First-principles data

CaNiGe (P21/c) by r2SCAN => bulk modulus 61 GPa
LiNbO3-type LiReO₃ by r2SCAN => largest atomic moment 0.59 μB, magnetisation 0.00 T, size of the spin polarisation at Fermi level 0.00 %, lead of parallel spins over the best other order -41 meV per magnetic atom
Ni₄PtO₆ (Fddd), ion: Cu, by: interstitial, directions: 1 by a search for hops corrected in HSE06 (with a learned potential, which alone relaxed some or all structures) => migration barrier for interstitial Cu along the easiest path, by HSE06 1.55 eV
MnGeO4 (Pbcn) by r²SCAN+rVV10 => formation energy -1.9 eV per atom